r²SCAN run on Y2Fe3Si in P63/mmc finished: volume = 16.6 Å3/atom
r²SCAN run on GdMgCu₄ in F-43m finished: volume = 15.5 Å3/atom
r²SCAN run on TcN in Imm2 finished: crystal density = 8.07 g/cm3, E_hull (compound itself excluded from the hull) = 97 meV per atom, atomization energy per atom = 5.59 eV atom⁻¹, DOS(EF) = 0.49 per eV per atom
r2SCAN+U run on ZnCrO₄ in Cmcm finished: net magnetic moment μ = 0.00 μB per atom
HSE06 run on BaLu₂O₄ in Cmcm finished: calculated E_gap = 4.41 eV
r2SCAN+rVV10 run on LaTiF7 in Pmmn finished: formation energy = -4.04 eV atom⁻¹
GGA-PBE run on MnS3 in P-1 finished: volume = 26.6 Å3/atom
LDA run on CoH₃TeO₆ in P6₃, compare: mixture finished: V0 (LDA) = 8.95 Å3/atom, LDA formation energy = -1.265 eV atom⁻¹
GGA-PBE run on ZrNiSb in Pnma finished: crystal density = 8.32 g/cm3, E_hull (compound itself excluded from the hull) = 4 meV per atom, atomization energy per atom = 5.19 eV atom⁻¹, DOS(EF) = 0.53 per eV per atom
r²SCAN run on CsKGe₂I₆ in Fm-3m, NM calculation finished: formation energy = -0.86 eV atom⁻¹
HSEsol run on Rb₂WSe₄ in Pnma finished: formation energy = -0.88 eV atom⁻¹
r²SCAN run on KCd in P6₃/mmc finished: net magnetic moment μ = 0.00 μB per atom